At the HSE06-D3//r2SCAN+rVV10 level, (CH3)3SiN(CH3)2 adsorbed on clean GaP(110) (molecular adsorption, coverage 0.80 nm⁻²) (remark: the same calculation in r2SCAN+rVV10 missed its lab check) shows an adsorption energy E_ads (negative = exothermic) of -1.23 eV. At the RPBE//rev-vdW-DF2 level, HF on F-precovered Rh(111) (11.9 F/nm²) (1.01 nm² of surface per periodic cell) (remark: the same calculation in rev-vdW-DF2 missed its lab check on clean surfaces; an adsorbed state may be short-lived) shows an E_ads (negative if bound) of -0.08 eV. According to RPBE-D3//r2SCAN+rVV10, Zr(NMe2)4 adsorbed on hydroxylated β-Ga2O3(010), with 5.8 terminal OH and 5.8 bridging OH per nm² (coverage 0.73 per nm², intact) (remark: not checked against measurements; at best metastable, as a reacted form is lower in r2SCAN+rVV10) has an adsorption energy E_ads (negative = exothermic) of -1.55 eV. According to RPBE-D3//r2SCAN+rVV10, MeOH adsorbed on α-cristobalite SiO2(101) with 4.9 OCH3 per nm² (molecular adsorption, coverage 0.61 nm⁻²) (remark: not checked against measurements; distant slab atoms move, so it may depend on the cell's size) has an adsorption energy E_ads (negative = exothermic) of -0.43 eV. At the rev-vdW-DF2//r2SCAN+rVV10 level, OH adsorbed on AlN(0001), with three F for every four top Al atoms (coverage 1.00 per nm², intact) (remark: not checked against measurements; the slab has an unscreened polarization field; a bond of the surface opens) shows an adsorption energy E_ads (negative = exothermic) of -2.43 eV. According to rev-vdW-DF2, RuCp2 adsorbed on Al/Ru-terminated RuAl(110) (remark: this method missed its lab check) has an E_ads (negative if bound) of -0.86 eV and a formation energy w.r.t. Ru(s) + CH4(g) + H2(g) of 11.09 eV. At the RPBE//rev-vdW-DF2 level, SiH2I2 adsorbed on Si-terminated MnP-type RhSi(011) (axes b < a < c) precovered with 8.8 Cl per nm² (1.58 nm² of surface per periodic cell) (remark: the same calculation in rev-vdW-DF2 missed its lab check on clean surfaces) shows an E_ads (negative if bound) of 1.47 eV. According to r2SCAN+rVV10//rev-vdW-DF2, SiH4 adsorbed on Si-terminated CoSi2(111) precovered with 5.4 Co per nm² (1.12 nm² cell) (remark: the same calculation in rev-vdW-DF2 missed its lab check on clean surfaces; may include the slab's own magnetism; an adsorbed state may be short-lived; it may split as it lands) has an E_ads (negative if bound) of -1.58 eV.